DFT results

2H-SnS2, +1% (0001) biaxial strain, out-of-plane dimension fixed; PBEsol+D3(BJ); conduction-band effective mass: 0.37 m₀
K4ClF3 (Pm-3m); PBEsol; conduction-band effective mass: 0.52 m₀
wurtzite BN, ε_biax = +1.6% in the (11-20) plane; PBEsol; conduction-band effective mass: 0.42 m₀
LiBGeO4 (I-4); r2SCAN+rVV10; conduction-band effective mass: 0.58 m₀
3C-SiC (F-43m), -2.4% uniaxial strain along [110]; optB88-vdW; conduction-band effective mass: 0.29 m₀ [observed: unstrained SiC (3C, F-43m): electron mass 0.32 m_e (conductivity)]
Li2ZrN2 (P-3m1), +0.8% biaxial strain in the (0001) plane; r2SCAN; conduction-band effective mass: 0.82 m₀
rock-salt BaSe; TASK; conduction-band effective mass: 0.41 m₀
rock-salt NaF (Fm-3m), under an applied pressure of 3 GPa; PBE; conduction-band effective mass: 0.56 m₀
wurtzite AlN (P63mc); TPSS; conduction-band effective mass: 0.29 m₀
Na2Te (Fm-3m), ε_biax = -2.4% in the (001) plane; PBEsol; conduction-band effective mass: 0.21 m₀
magnesite (MgCO3) (R-3c); MS2; conduction-band effective mass: 1.20 m₀
zinc-blende ZnS (F-43m); PBEsol+D3; conduction-band effective mass: 0.17 m₀ [observed: electron mass 0.34 m_e (cubic)]
HfNiGe (F-43m), -3.6% (001) biaxial strain, out-of-plane dimension fixed; PBE (remark: doubtful); conduction-band effective mass: 0.65 m₀
rock-salt CaS, ε_[001] = -1.2%, uniaxial; PBE (remark: doubtful); conduction-band effective mass: 0.42 m₀
rhombohedral KNbO3, ε_biax = -1.5% in the (0001) plane; PBEsol; conduction-band effective mass: 0.58 m₀
c-BP, under an applied pressure of 12 GPa; GLLB-SC; conduction-band effective mass: 0.32 m₀ [observed: BP (zincblende, F-43m) at ambient pressure: electron mass 0.67 m_e (300 K)]